* pristine Co(0001), reaction [C4H10O3P]* + Ru(tmm)(CO)3 → [C4H10O3P]Ru(tmm)(CO)2* + CO (Ru(tmm)(CO)3 = tricarbonyl(trimethylenemethane)ruthenium) at a full inhibitor layer of butylphosphonic acid (bound by BuPO3H2 → PC4H10O3* + ½ H2; 5.4 per nm²), less one molecule per cell,, 1.47 nm² periodic slab, gas held at 10 Pa: transition-state theory on optB88-vdW//r2SCAN+rVV10 (remark: not checked against measurements; an unconfirmed saddle; the top may be a constrained point on the way into the layer; with estimated vibrations) base-10 logarithm of the unimolecular rate constant from the adsorbed state in s⁻¹ at 250 °C -22.3
* bare TiN(100), reaction MoCl5 → MoCl4* + Cl* at a full inhibitor layer of isopropanol (bound by iPrOH → C3H7O* + ½ H2; 5.0 per nm²), 1.78 nm² cell, gas at 10 Pa: transition-state theory on r2SCAN+rVV10 (remark: not checked against measurements; a product has no bond to the surface, and might desorb; each molecule is taken to wait as the bound ion; from a constrained structure, not a true saddle; the adsorbed precursor is ionized, so this holds only at about one per cell; the product can fall back, so it assumes a further step that takes 1 s; with estimated vibrations) log10 of the net rate per site in s⁻¹ at 250 °C, ignoring competing reactions -0.1, log10 of the net rate per site in s⁻¹ at 400 °C, ignoring competing reactions -0.5, log10 of the net rate per site in s⁻¹ at 550 °C, ignoring competing reactions -1.4
* amorphous HfO₂ surface bearing 6.7 OH groups per nm², reaction O-H* + Hf(NMe2)4 → O-Hf(NMe2)3* + HNMe2 (Hf(NMe2)4 = tetrakis(dimethylamido)hafnium) at a full inhibitor layer of hexanethiol (bound by HexSH + OH* → C6H13S* + H2O; 4.2 per nm²), less one molecule per cell,, 1.19 nm² supercell: r2SCAN+rVV10 (remark: not checked against measurements; one patch of a glass that a learned potential made; the top may be a constrained point on the way into the layer) apparent activation energy relative to the separated reactants 0.74 eV, shift of the transition-state energy by the inhibitor, inhibited less uninhibited surface, each at its best site 2.79 eV
* a-WO₃ with 4.1 OH/nm² (W native oxide model), reaction [C4H9O3P]H* + Hf(NMe2)4 → [C4H9O3P]Hf(NMe2)3* + HNMe2 (Hf(NMe2)4 = tetrakis(dimethylamido)hafnium) at a full inhibitor layer of butylphosphonic acid (bound by BuPO3H2 + OH* → PC4H10O3* + H2O; 1.4 per nm²), 1.46 nm² supercell: HSE06-D3(BJ)//r2SCAN+rVV10 (remark: not checked against measurements; its electronic state is in doubt; may be too low, as electrons probably enter the slab's coarsely sampled conduction band; one patch of a glass that a learned potential made) reaction energy to the adsorbed products, relative to the separated reactants -2.11 eV, net reaction energy with reactants and products at infinite separation -1.26 eV